DFT results

formula & case & functional & remark & Fermi level position above the Al₀.₂₅Ga₀.₇₅N VBM where the stable charge state changes between +1 and 0 [eV] \\
\hline
an Al vacancy near the interface of SiO2 on the polar faces of Al0.25Ga0.75N & 3.9 Å into the Al0.25Ga0.75N from interface 2, the N face, (000-1), of Al0.25Ga0.75N against SiO2, at a site bonded to 4 N & TASK & one site in one model; a metastable level in HSE06; a broken-symmetry spin state; the same calculation in HSE06 missed its lab check & 0.13 \\